DFT results

| compound | symmetry | method | ΔE_mix vs. R3m Sn2Ge2SeTe3 and R3m Sn2Pb2SeTe3 [meV per atom] |
|---|---|---|---|
| Sn2PbGeSeTe3 | Pm | GGA-PBEsol | 16.22 |